{"compound": "YMn4Al8", "space_group": "I4/mmm", "method": "DFT-r2SCAN", "density [g cm⁻³]": 4.33, "energy relative to the most stable decomposition products [meV/atom]": -9, "E_coh [eV atom⁻¹]": 3.89, "electronic DOS g(EF) [per eV per atom]": 0.30}
{"compound": "YRb₃P₂", "space_group": "Ibam, No. 72", "method": "DFT-r2SCAN", "volume [Å^3/atom]": 37.8}